DFT results

Calculations on reacted hexafluoroacetylacetone (enol) (split into C5HF6O2 (on Sn) and H (on O)) on bare rutile SnO2(110) (coverage 0.78 per nm²) with r²SCAN on r²SCAN+rVV10 geometries (remark: other products may be lower) yield an adsorbate-induced vacuum level shift relative to the adsorbate-free surface of -0.38 eV.

With r²SCAN on r²SCAN+rVV10 geometries, we obtain for the adsorbed product of the step O-WCl4* + NH3 → O-WCl3(NH2)* + HCl (earlier: WCl5 binds at O-H and loses Cl as HCl) on low-cristobalite SiO2 (101) facet terminated by single silanols at 4.9/nm² (surface concentration Γ = 0.61 nm⁻²) (remark: the product may have lower forms) an adsorbate-induced vacuum level shift relative to the adsorbate-free surface of 0.06 eV.

Calculations on intact adsorbed SiMe2(NMe2)2 on (001) facet of monoclinic-phase HfO2, fluorinated to 7.6 bridging F per nm² (surface concentration Γ = 0.95 nm⁻²) with r²SCAN on r²SCAN+rVV10 geometries (remark: one of several forms of this termination; the surface is metastable, as it has a lower form) yield an adsorbate-induced vacuum level shift relative to the adsorbate-free surface of -1.12 eV.

With r²SCAN on r²SCAN+rVV10 geometries, we obtain for reacted ClF3 (split into Cl (on N) and 3 × F (on Si)) on clean β-Si3N4(0001) surface (surface concentration Γ = 0.67 nm⁻²) (remark: the surface is metastable, as it has a lower form; other products may be lower) an adsorbate-induced vacuum level shift relative to the adsorbate-free surface of 0.37 eV.

With r²SCAN on r²SCAN+rVV10 geometries, we obtain for intact adsorbed HNMe2 on hydroxylated wz-ZnO(0001) (5.6 μ-OH nm⁻²) (surface concentration Γ = 0.92 nm⁻²) (remark: the slab has an unscreened polarization field; a bond of the surface opens) an adsorbate-induced vacuum level shift relative to the adsorbate-free surface of -0.13 eV.

With r²SCAN on r²SCAN+rVV10 geometries, we obtain for intact adsorbed CoCp(CO)2 on hydroxylated alpha-phase Al2O3 (0001) with 15.3 × 10¹⁴ bridging OH groups per cm² (surface concentration Γ = 0.73 nm⁻²) an adsorbate-induced vacuum level shift relative to the adsorbate-free surface of -0.20 eV.

Calculations on the adsorbed product of the step O-H* + AlMe2(OiPr) → O-AlMe(OiPr)* + CH4 on Ta2O5 (amorphous, 4.7 surface OH per nm²) (surface concentration Γ = 0.79 nm⁻²) with r²SCAN on r²SCAN+rVV10 geometries (remark: one small patch, and a learned potential made the glass; the surface is metastable, as it has a lower form; the product may have lower forms) yield an adsorbate-induced vacuum level shift relative to the adsorbate-free surface of 0.30 eV.

Calculations on intact adsorbed NMe3 on bare Ge(100), with buckled dimers (p(2×2)) (coverage 0.78 per nm²) with r²SCAN on r²SCAN+rVV10 geometries yield an adsorbate-induced vacuum level shift relative to the adsorbate-free surface of -0.93 eV.

Calculations on the adsorbed product of the step Si-H* + Sb(OEt)3 → Si-Sb(OEt)2* + EtOH on hydrogen-passivated Si(100)-2×1 surface with a single H on every dimer atom (surface concentration Γ = 0.85 nm⁻²) with r²SCAN on r²SCAN+rVV10 geometries (remark: the product may have lower forms) yield an adsorbate-induced vacuum level shift relative to the adsorbate-free surface of -0.19 eV.

With r²SCAN on r²SCAN+rVV10 geometries, we obtain for intact adsorbed Sn(NMe2)4 on bare MgO(100) (coverage 0.71 per nm²) an adsorbate-induced vacuum level shift relative to the adsorbate-free surface of -0.07 eV.

Calculations on intact adsorbed acetylacetone (enol) on clean (10-10)-oriented GaN surface (surface concentration Γ = 1.01 nm⁻²) with r²SCAN on r²SCAN+rVV10 geometries (remark: at best metastable, as a reacted form is lower) yield an adsorbate-induced vacuum level shift relative to the adsorbate-free surface of -0.38 eV.

With r²SCAN on r²SCAN+rVV10 geometries, we obtain for the adsorbed product of the step O-H* + Si2Cl6 → O-Si(SiCl3)Cl2* + HCl (SiCl3 = trichlorosilyl) on hydroxylated bixbyite In2O3(111), with 3.4 bridging OH per nm² (coverage 0.56 per nm²) (remark: the product may have lower forms) an adsorbate-induced vacuum level shift relative to the adsorbate-free surface of 1.09 eV.

Calculations on the adsorbed product of the step O-H* + O-Ti(OiPr)3* → (O)2Ti(OiPr)2* + iPrOH (earlier: Ti(OiPr)4 binds at O-H and loses OiPr as iPrOH) on InGaZnO4 (amorphous, 6.9 surface OH per nm²) (surface concentration Γ = 0.86 nm⁻²) with r²SCAN on r²SCAN+rVV10 geometries (remark: one small patch, and a learned potential made the glass; the surface is metastable, as it has a lower form; the product may have lower forms) yield an adsorbate-induced vacuum level shift relative to the adsorbate-free surface of -0.22 eV.

Calculations on reacted MoO2Cl2 (split into ClMoO2 (on O and Zr) and Cl (on Zr)) on pristine monoclinic ZrO2(001) (surface concentration Γ = 0.93 nm⁻²) with r²SCAN on r²SCAN+rVV10 geometries (remark: the surface is metastable, as it has a lower form; other products may be lower) yield an adsorbate-induced vacuum level shift relative to the adsorbate-free surface of 0.45 eV.

Calculations on intact adsorbed SiMe3Cl on (0001)-oriented AlN with three-quarters of a monolayer of fluorine atoms, referenced to the topmost aluminum layer (surface concentration Γ = 1.00 nm⁻²) with r²SCAN on r²SCAN+rVV10 geometries (remark: the slab has an unscreened polarization field; at best metastable, as a reacted form is lower; a bond of the surface opens) yield an adsorbate-induced vacuum level shift relative to the adsorbate-free surface of -0.44 eV.